adsorbate-free β-Si₃N₄(0001), surface Si atom (bonded to H and 3 N; 0.2 Å below the adsorbate-free surface's top heavy atom) beside reacted H2 (split into H (on N) and H (on Si)), adsorbed at a surface density of 0.67 × 10¹⁴ per cm² by PBEsol ΔSCF on r2SCAN+rVV10 geometries (remark: its lab check passed, but had no case like this; the surface is metastable, as it has a lower form; other products may be lower) -> binding energy E_b of the silicon 2p3/2 level with respect to the vacuum level of the surface without adsorbates (calibrated to one measured line) 106.04 eV, Si 2p3/2 CLS relative to the substrate component -0.69 eV
bare Si(100), with buckled dimers (p(2×2)), surface Si atom (bonded to 3 Si, and to N of the adsorbate; 0.3 Å below the adsorbate-free surface's top heavy atom) beside reacted Ta(NtBu)(NEt2)3 (split into C12H29N3Ta (on Si) and C4H10N (on Si)), coverage 0.42 per nm² by PBEsol ΔSCF on r2SCAN+rVV10 geometries (remark: its lab check passed, but had no case like this; other products may be lower) -> binding energy E_b of the silicon 2p3/2 level with respect to the vacuum level of the surface without adsorbates (calibrated to one measured line) 105.04 eV, Si 2p3/2 CLS relative to the substrate component 0.70 eV